Simulation summary

Formula	Case	Theory	Remark	C_Q(¹⁷O) [MHz]	Quadrupolar asymmetry
glassy InGaZnO4	O atom (bonded to 2 In, 1 Ga and 1 Zn; 2.90 Å from the defect) at interstitial H (charge -1; as H on metal; nearest metals Zn at 1.7 Å, In at 1.8 Å, Ga at 2.9 Å, Zn at 3.0 Å and In at 3.2 Å)	r2SCAN meta-GGA	such values missed their lab check; a learned potential made the glass; usually not the lowest form at this charge; includes a lasting rearrangement of the glass	-2.56	0.39